At the r2SCAN+rVV10 level, one triplet O2 molecule in amorphous GeSe2 (at one cell's bottleneck, centred 2.47 Å from the nearest atom of the undisturbed glass, closest contact O to Se 3.01 Å) (remark: not checked against measurements; a learned potential made the glass; the search can miss sites where the gas takes an electron or reacts; the top is approximate, as no saddle converged) shows a percolation barrier for permeation through the glass, measured from the free gas of 0.40 eV, a bottleneck energy of the easiest diffusion path through the glass, relative to the most stable site of 0.66 eV and a change in the permeation barrier due to zero-point motion of 0.02 eV.
According to r2SCAN on r2SCAN+rVV10 geometries, one H2 molecule in GeSe in the amorphous state (at one cell's bottleneck, in a ring of 9 Ge and 4 Se atoms, centred 1.89 Å from the nearest atom of the undisturbed glass, closest contact H to Ge 2.56 Å) (remark: not checked against measurements; a learned potential made the glass; a lower path may be missing) has a percolation barrier for permeation through the glass, measured from the free gas of 0.92 eV and a bottleneck energy of the easiest diffusion path through the glass, relative to the most stable site of 0.80 eV.
At the r2SCAN on r2SCAN+rVV10 geometries level, one N2 molecule in Na₂Si₂O₅ in the amorphous state (remark: not checked against measurements; a learned potential made the glass; in some cells a lower path may be missing, or what the saddle joins is unconfirmed, or the barrier is only a lower bound for its path, or one of the path's saddles is unconfirmed, so the barrier may be too low) shows a 5-cell median of the bottleneck energy on the easiest permeation path through the glass, relative to the permeant in vacuum of 1.68 eV and a median diffusion barrier over 5 cells (highest point on the lowest-barrier path through the glass, relative to the lowest-energy site) of 1.48 eV.
At the rev-vdW-DF2 on r2SCAN+rVV10 geometries level, one triplet O2 molecule in La₂Si₂O₇ in the amorphous state (at one cell's bottleneck, in a ring of 4 La and 4 O atoms, centred 1.38 Å from the nearest atom of the undisturbed glass, closest contact O to O 2.40 Å) (remark: not checked against measurements; a learned potential made the glass; bonds of the glass change; the search can miss sites where the gas takes an electron or reacts) shows a percolation barrier for permeation through the glass, measured from the free gas of 1.76 eV and a bottleneck energy of the easiest diffusion path through the glass, relative to the most stable site of 1.19 eV.
According to PBE0-D3(BJ) on r2SCAN+rVV10 geometries, one Kr atom in MgSiO₃ in the amorphous state (at one cell's bottleneck, in a ring of 3 Mg, 2 Si and 5 O atoms, centred 1.49 Å from the nearest atom of the undisturbed glass, closest contact Kr to O 2.55 Å) (remark: not checked against measurements; a learned potential made the glass; bonds of the glass change; one of the path's saddles is unconfirmed, so the barrier may be too low; a lower path may be missing) has a percolation barrier for permeation through the glass, measured from the free gas of 4.33 eV and a bottleneck energy of the easiest diffusion path through the glass, relative to the most stable site of 3.72 eV.
According to r2SCAN on r2SCAN+rVV10 geometries, one NO molecule in As₂Se₃ in the amorphous state (at the bottleneck of one simulation cell, centered 2.6 Å from the nearest atom of the unperturbed glass, shortest guest–host contact N···As 2.49 Å) (remark: not checked against measurements; a learned potential made the glass; the search can miss sites where the gas takes an electron or reacts; the gas only turns or shifts at the saddle; the barrier is only a lower bound for its path) has a percolation barrier for permeation through the glass, measured from the free gas of 0.61 eV and a bottleneck energy of the easiest diffusion path through the glass, relative to the most stable site of 0.70 eV.
At the r2SCAN on r2SCAN+rVV10 geometries level, one H2 molecule in ZrSiO₄ in the amorphous state (at one cell's bottleneck, in a ring of 5 Zr, 4 Si and 9 O atoms, centred 2.04 Å from the nearest atom of the undisturbed glass, closest contact H to O 2.17 Å) (remark: not checked against measurements; a learned potential made the glass) shows a percolation barrier for permeation through the glass, measured from the free gas of 0.78 eV and a bottleneck energy of the easiest diffusion path through the glass, relative to the most stable site of 0.76 eV.